Simulation summary

According to DFT (r2SCAN), a Zn-for-Cd substitution (ZnCd) (site 2 of 3) in ordered Mg0.125Cd0.875O (P3m1) (substituted fraction x = 1/21) has a calculated widest gap near the Fermi level of 0.510 eV and a calculated gap between filled and empty levels of 0.510 eV. At the DFT (r2SCAN) level, C3 Hf4 (R-3m) shows a lattice constant a of 3.290 Å, a lattice constant c of 31.86 Å, a density of 12.51 g/cm³, a mean distance to the nearest neighbour of 2.263 Å and a shortest distance between two atoms of 2.236 Å.